Task: estimate the r2SCAN+rVV10 result for a neutral vacant tellurium site (Va_Te) in Ca4YSbTe4 in I4/m, #87 (tellurium chemical potential at its upper limit).
Answer: defect formation enthalpy ΔHf 4.54 eV

Task: estimate the r²SCAN result for a neutral vacant copper site (Va_Cu) in Cu3ZnGa2Si5AsP12 in P1, #1 (copper chemical potential at its upper limit).
Answer: defect formation enthalpy ΔHf 1.25 eV